Crystal; Space group; Method; Result
In2AsP; P-4m2; r²SCAN+rVV10; "density 5.20 g/cm³; energy above competing phases 5 meV/atom; cohesive energy 3.33 eV/atom"
InPb6Te8; R-3; r²SCAN+rVV10; "density 7.36 g/cm³; energy above competing phases 172 meV/atom; cohesive energy 3.04 eV/atom; states at Fermi level 0.49 per eV per atom"
ScGe3; Cmcm; r²SCAN+rVV10; "density 5.97 g/cm³; energy above competing phases 40 meV/atom; cohesive energy 4.52 eV/atom; states at Fermi level 0.31 per eV per atom"
Ga5Ni; I4/mcm; r2SCAN; "density 7.15 g/cm³; energy above competing phases 35 meV/atom; cohesive energy 3.29 eV/atom; states at Fermi level 0.21 per eV per atom"